{"compound": "ordered MnSe0.5Te0.5", "space_group": "P-6m2", "system": "-3.6% uniaxial strain along [0001]", "method": "LAK", "maximum atom-resolved spin moment [Bohr magnetons]": 4.151}